Calculated properties

DFT (PBEsol) run on NaCrSe2 (sodium chromium selenide) (R3m, No. 160), (11-20) facet, 7.4 Å thick layer finished: net magnetization = 0.8 Bohr magnetons per atom
vdW-DF-cx run on CrWN2 (chromium tungsten nitride) (R3m, No. 160), (11-20) facet, 7.1 Å thick layer (remark: not the ground state) finished: net magnetization = 0.7 Bohr magnetons per atom
DFT (PBEsol) run on tetragonal MoCoSr2O6 finished: net magnetization = 0.3 Bohr magnetons per atom
HSE06 hybrid DFT run on intermetallic Fe2CoPt2Ni (110) (P4mm, No. 99), 5.6 Å thick layer finished: net magnetization = 1.7 Bohr magnetons per atom
DFT (PBEsol) run on intermetallic MnCu3In4 (I4/mmm, No. 139) finished: net magnetization = 0.3 Bohr magnetons per atom
HSE06 hybrid DFT run on intermetallic Fe8Sn (I4/mmm, No. 139) finished: net magnetization = 2.5 Bohr magnetons per atom
MS0 run on Ga6PtCuPd8Ce4 (I-42m, No. 121) (remark: doubtful: the cells may be in different spin or electronic states, so their differences needn't come from the stated change) finished: net magnetization = 0.2 Bohr magnetons per atom
HSE06 hybrid DFT run on intermetallic RhCo4 (I4/mmm, No. 139) finished: net magnetization = 1.7 Bohr magnetons per atom